Q: What does PBEsol on HSE06 geometries give for the Ta<sub>Hf</sub>-La<sub>Hf</sub> associate in ferroelectric orthorhombic HfO<sub>2</sub> (charge +1, spin 1/2, about C1 symmetry, nucleus: Hf with 7 O at 2.00 to 2.32 Å, 2.08 Å from the atom with the most spin) (remark: a lower, rearranged state exists; the electron may be partly the host's own)?
A: The net unpaired spin inside the atomic Voronoi polyhedron is -0.007 electrons.

Q: What does PBEsol on HSE06 geometries give for the P<sub>Si</sub>-Mg<sub>Si</sub> associate in 4H-SiC [#186] (4H polytype, charge +1, spin 1, on the quasi-cubic site of Si and the quasi-cubic site of Si, about C1 symmetry, nucleus: Si with 4 C at 1.85 to 1.89 Å, 3.77 Å from the atom with the most spin)?
A: The net unpaired spin inside the atomic Voronoi polyhedron is 0.005 electrons.

Task: estimate the r²SCAN on HSE06 geometries result for Ag<sub>Si</sub> in zinc-blende Si<sub>0.5</sub>Ge<sub>0.5</sub> [#216] (an ordered alloy, charge +1, spin 1, about Cs symmetry, nucleus: Ge with 3 Si at 2.37 to 2.40 Å and 1 Ag at 2.53 Å, 4.16 Å from the atom with the most spin, mean of 2 alike).
Answer: net unpaired spin inside the atomic Voronoi polyhedron 0.229 electrons

Task: estimate the DD-PBE0 on HSE06 geometries result for the Y<sub>Zr</sub>-Ta<sub>Zr</sub> associate in m-ZrO<sub>2</sub> (charge -1, spin 1/2, about C1 symmetry, nucleus: Zr with 7 O at 2.07 to 2.26 Å, 3.46 Å from the atom with the most spin).
Answer: net unpaired spin inside the atomic Voronoi polyhedron 0.015 electrons

Q: What does HSE06 hybrid DFT give for the Zn<sub>Si</sub>-S<sub>Si</sub> associate in diamond cubic Si (charge +1, spin 1/2, about Cs symmetry, nucleus: Si with 4 Si at 2.35 to 2.36 Å, 3.81 Å from the atom with the most spin, mean of 2 alike, the lower in isotropic coupling's size of 2 such) (remark: probably depends on the cell's size)?
A: The net unpaired spin inside the atomic Voronoi polyhedron is 0.015 electrons, the site-projected net spin of s character (PAW sphere) is 0.001 electrons and the local p-channel spin population (PAW-sphere projection) is 0.007 electrons.

Task: estimate the PBEsol on HSE06 geometries result for the Li<sub>i</sub>-Al<sub>Si</sub> associate in α-quartz SiO<sub>2</sub> [#154] (charge -1, spin 1/2, about C1 symmetry, nucleus: Al with 4 O at 1.70 to 1.76 Å and 1 Li at 2.56 Å, part of the defect, 5.06 Å from the atom with the most spin) (remark: this charge is never the stable one).
Answer: net unpaired spin inside the atomic Voronoi polyhedron 0.000 electrons

Task: estimate the DD-PBE0 on HSE06 geometries result for the V<sub>Ge</sub>-S<sub>Ge</sub> associate in diamond-cubic Ge (at the measured lattice, charge +1, spin 1/2, about Cs symmetry, nucleus: Ge with 3 Ge at 2.46 to 2.48 Å, with the most spin) (remark: probably depends on the cell's size; sensitive to the k-mesh).
Answer: net unpaired spin inside the atomic Voronoi polyhedron 0.252 electrons

Task: estimate the HSE06 hybrid DFT result for the P<sub>In</sub>-P<sub>In</sub> associate in ZB InP (charge -1, spin 1/2, about C1 symmetry, nucleus: P with 3 In at 2.54 to 2.56 Å and 1 P at 2.70 Å, 2.7 Å from the atom with the most spin) (remark: this charge is never the stable one).
Answer: net unpaired spin inside the atomic Voronoi polyhedron 0.188 electrons, site-projected net spin of s character (PAW sphere) 0.052 electrons, local p-channel spin population (PAW-sphere projection) 0.065 electrons and d-projected spin magnetization within the atom's PAW sphere 0.004 electrons

Q: What does DD-PBE0 on HSE06 geometries give for Cr<sub>Hf</sub> in ordered Hf<sub>0.5</sub>Zr<sub>0.5</sub>O<sub>2</sub> [#7] (polar orthorhombic phase, Hf and Zr in alternate (001) planes, charge 0, spin 1, about C1 symmetry, nucleus: Zr with 7 O at 2.04 to 2.33 Å, 3.34 Å from the atom with the most spin)?
A: The net unpaired spin inside the atomic Voronoi polyhedron is 0.004 electrons.

Task: estimate the PBEsol on HSE06 geometries result for the Mg<sub>In</sub>-Mg<sub>In</sub> associate in bixbyite In<sub>2</sub>O<sub>3</sub> (charge -1, spin 1/2, on the In site with 6 O at a mean 2.18 Å and the In site with 6 O at a mean 2.19 Å, about C1 symmetry, nucleus: Mg with 6 O at 2.10 to 2.18 Å, part of the defect, 2.1 Å from the atom with the most spin) (remark: this charge is never the stable one).
Answer: net unpaired spin inside the atomic Voronoi polyhedron -0.006 electrons

Q: What does r²SCAN on HSE06 geometries give for Y on La's site next to a vacancy of O in hexagonal La2O3 [P-3m1] (charge -1, spin 1/2, on the O site with 6 La at a mean 2.73 Å, about C1 symmetry, nucleus: La with 7 O at 2.35 to 2.83 Å, 3.84 Å from the atom with the most spin) (remark: this charge is never the stable one; the defect's images may have set the spin's place)?
A: The net unpaired spin inside the atomic Voronoi polyhedron is 0.069 electrons.

Task: estimate the DD-PBE0 on HSE06 geometries result for Sc<sub>Hf</sub> in hafnon (HfSiO<sub>4</sub>) (charge +1, spin 1, about C1 symmetry, nucleus: Hf with 8 O at 2.06 to 2.28 Å, 4.07 Å from the atom with the most spin) (remark: a lower, rearranged state exists).
Answer: net unpaired spin inside the atomic Voronoi polyhedron -0.013 electrons